{"formula": "Zn3FeNb2", "sg": "R-3m", "xc": "MACE-MPA-0 (machine-learned potential)", "elastic stiffness constant C44 [GPa]": 78.96, "maximum phonon frequency at Γ (simulation cell) [cm-1]": 305.0, "Voigt-Reuss-Hill Poisson ratio ν_VRH": 0.296, "longitudinal sound speed in the polycrystalline material [km/s]": 5.284, "transverse sound velocity v_t of the polycrystalline aggregate [km/s]": 2.842, "θ_D from elastic constants [K]": 385.1}